DFT results

Q: What does r²SCAN give for a Zn atom (bonded to 4 O; to 5 O without the defect; 2.41 Å from the defect) at interstitial H (charge -1; as a hydroxyl; nearest metals Zn at 2.4 Å, Zn at 2.4 Å, Zn at 2.4 Å, Zn at 2.9 Å and Zn at 3.0 Å) in non-crystalline InGaZnO<sub>4</sub> (remark: such values missed their lab check; a learned potential made the glass; metals trap two of the electrons, and in HSE06 such forms are almost never as stable as charge +1; includes a lasting rearrangement of the glass; the sign means little, as η is near 1)?
A: The quadrupole coupling C_Q of ⁶⁷Zn is -16.3 MHz and the field-gradient asymmetry η is 0.95.